{"formula": "PbMg3SeTe3", "sg": "Pmm2", "xc": "LDA", "calculated bandgap energy [eV]": 1.2}
{"formula": "rhombohedral In5Al2Sb3As4", "sg": "R3m", "xc": "LDA", "calculated bandgap energy [eV]": 0.0}
{"formula": "hexagonal aluminum diboride (AlB2)", "sg": "P6/mmm", "case": "-1% uniaxial strain along [0001]", "xc": "LDA", "calculated bandgap energy [eV]": 0.0}
{"formula": "orthorhombic Cu2Ag", "sg": "Cmcm", "case": "on the lattice of Cu2In", "xc": "r2SCAN", "calculated bandgap energy [eV]": 0.0}